- Ca₃MgCu₂ intermetallic (P4/mmm), +1% biaxial strain in the (100) plane: r2SCAN electronic DOS in a window of about ±0.2 eV centered on the Fermi energy 0.792 states/eV per atom